We ran PET-OMat-S (machine-learned potential) on V3Cu2 [I4/mmm] and found that its formation energy is 0.03 eV/atom.

We ran HSE06 on the point defect Ru(Zr) in orthorhombic perovskite CaZrO3 (substituted fraction x = 1/8) and found that its substitution energy is 7.67 eV.

When the neutral point defect Sn(i) in cubic K2TaSnO6 (potassium tantalum tin oxide) [Fm-3m] (30-site supercell, all Δμ = 0 relative to the elemental phases) is calculated with MACE-MPA-0 (machine-learned potential) (remark: doubtful), the formation energy is 0.03 eV.

We ran PBEsol on Mn substituting for Ni in hcp Ni [P63/mmc] (1 in 36) and found that its substitution energy is -0.33 eV.

We ran r2SCAN on the neutral point defect V(Mg) (site 5 of 5) in tetragonal Mg12AuIn3 intermetallic [P4/mmm] (32-atom supercell) (remark: doubtful) and found that its density of states within about 0.4 eV of the Fermi level is 0.418 states/eV per atom.

We ran HSE12 on Fe4PtPd [F-43m] and found that its density of states within about 0.4 eV of the Fermi level is 0.314 states/eV per atom, its spin polarisation near the Fermi level is -38.08 % and its largest spin moment on one atom is 3.098 μB.

When a two-dimensional (2D) nanosheet of rhombohedral SnAs (tin arsenide) [R3m] (3-layer) is calculated with HSE06+D3(BJ) (remark: doubtful), the electron affinity is 4.31 eV.

When the neutral point defect Al(Hf) in rhombohedral Hf2Cr3Al intermetallic [R-3m] (24-atom supercell) is calculated with SCAN, the density of states within about 0.4 eV of the Fermi level is 0.981 states/eV per atom.

We ran HISS on a (110)-oriented slab of RuPdGa2 intermetallic (film thickness ~9 Å) and found that its density of states within about 0.2 eV of the Fermi level is 0.250 states/eV per atom.

We ran rev-vdW-DF2 on tetragonal ThZrN2I2 [P4mm] and found that its density is 6.976 g/cm³, its mean distance to the nearest neighbour is 2.618 Å, its mean distance from Th to its 4 nearest neighbours is 2.307 Å and its mean distance from Zr to its 4 nearest neighbours is 2.177 Å.

When the point defect Bi(Ge) (5-fold site) in tetragonal BaPtGe3 (barium platinum germanide) [I4mm] (substituted fraction x = 1/15) is calculated with r2SCAN, the density of states within about 0.4 eV of the Fermi level is 0.323 states/eV per atom.

When hexagonal Mo4InGeC2 [P-6m2] is calculated with PBEsol, the formation energy is -0.13 eV/atom.